r²SCAN run on Cu₂GeS₃ [P31m, No. 157] finished: ħω_p (intraband, unscreened) = 1.19 eV, smallest principal value of unscreened ħω_p = 1.01 eV, lowest plasmon energy = 19.27 eV, solar energy absorption of an opaque layer = 70 %, daylight transmission at 10 nm thickness = 47 %, width of the hyperbolic region = 0.00 eV
r²SCAN run on Ni₂PtSi₄ [R3̄m, No. 166] finished: ħω_p (intraband, unscreened) = 6.41 eV, smallest principal value of unscreened ħω_p = 4.22 eV, lowest plasmon energy = 19.67 eV, plasmonic quality factor −ε1/ε2 at 633 nm = 0.08, solar energy absorption of an opaque layer = 42 %, daylight transmission at 10 nm thickness = 35 %
r²SCAN run on RhIn₄ [P4/mmm, No. 123] finished: ħω_p (intraband, unscreened) = 6.26 eV, smallest principal value of unscreened ħω_p = 6.12 eV, lowest plasmon energy = 11.91 eV, plasmonic quality factor −ε1/ε2 at 633 nm = 0.55, solar energy absorption of an opaque layer = 32 %, daylight transmission at 10 nm thickness = 27 %
r²SCAN run on Ti₂Pt₂Cu [P4/mbm, No. 127] finished: ħω_p (intraband, unscreened) = 3.75 eV, smallest principal value of unscreened ħω_p = 3.14 eV, lowest plasmon energy = 11.80 eV, solar energy absorption of an opaque layer = 43 %, daylight transmission at 10 nm thickness = 22 %, width of the hyperbolic region = 0.00 eV
r²SCAN run on TiW [Pmmn, No. 59] finished: ħω_p (intraband, unscreened) = 4.04 eV, smallest principal value of unscreened ħω_p = 3.08 eV, lowest plasmon energy = 10.26 eV, plasmonic quality factor −ε1/ε2 at 633 nm = 0.00, solar energy absorption of an opaque layer = 38 %, daylight transmission at 10 nm thickness = 23 %
r²SCAN run on MgAg₂Au [P4/mmm, No. 123] finished: ħω_p (intraband, unscreened) = 8.38 eV, smallest principal value of unscreened ħω_p = 8.22 eV, plasmonic quality factor −ε1/ε2 at 633 nm = 2.3, solar energy absorption of an opaque layer = 14 %, daylight transmission at 10 nm thickness = 39 %, width of the hyperbolic region = 0.00 eV
r²SCAN run on WRu2Pt4 [C2/m] finished: ħω_p (intraband, unscreened) = 4.92 eV, smallest principal value of unscreened ħω_p = 4.51 eV, plasmonic quality factor −ε1/ε2 at 633 nm = 0.40, solar energy absorption of an opaque layer = 26 %, daylight transmission at 10 nm thickness = 12 %, width of the hyperbolic region = 0.00 eV
r2SCAN+rVV10 run on In₅Bi₃ [Cmmm, No. 65] finished: ħω_p (intraband, unscreened) = 6.97 eV, smallest principal value of unscreened ħω_p = 6.15 eV, lowest plasmon energy = 11.61 eV, plasmonic quality factor −ε1/ε2 at 633 nm = 1.3, solar energy absorption of an opaque layer = 16 %, daylight transmission at 10 nm thickness = 13 %
r²SCAN run on La₂Rh₃ZnGa₄ [P4̄m2, No. 115] finished: ħω_p (intraband, unscreened) = 4.12 eV, smallest principal value of unscreened ħω_p = 2.70 eV, lowest plasmon energy = 13.23 eV, plasmonic quality factor −ε1/ε2 at 633 nm = 0.25, solar energy absorption of an opaque layer = 36 %, daylight transmission at 10 nm thickness = 26 %
r²SCAN run on LuPa₂O₆ [Immm, No. 71] finished: ħω_p (intraband, unscreened) = 1.35 eV, smallest principal value of unscreened ħω_p = 0.91 eV, lowest plasmon energy = 1.31 eV, energy width of the transparent range above the plasmon = 3.22 eV, solar energy absorption of an opaque layer = 83 %, daylight transmission at 10 nm thickness = 94 %
r²SCAN run on MgPt7Si2 [I4/mmm] finished: ħω_p (intraband, unscreened) = 4.09 eV, smallest principal value of unscreened ħω_p = 3.89 eV, lowest plasmon energy = 20.37 eV, plasmonic quality factor −ε1/ε2 at 633 nm = 0.12, solar energy absorption of an opaque layer = 37 %, daylight transmission at 10 nm thickness = 18 %
r²SCAN run on LaMgNiCd [Cmc2₁, No. 36] finished: ħω_p (intraband, unscreened) = 3.35 eV, smallest principal value of unscreened ħω_p = 2.51 eV, lowest plasmon energy = 11.89 eV, solar energy absorption of an opaque layer = 42 %, daylight transmission at 10 nm thickness = 19 %, width of the hyperbolic region = 0.00 eV